Simulation summary

With r²SCAN, we obtain for the zirconium lead carbide Zr3Pb2C2 in No. 164 a ρ of 8.91 g/cm3, an E_coh of 6.12 eV/atom and a N(EF) of 0.337 per eV per atom. With r2SCAN+D4, we obtain for the niobium sulfide Nb3S2 in No. 139 a magnetic moment of 0.00 μB/atom.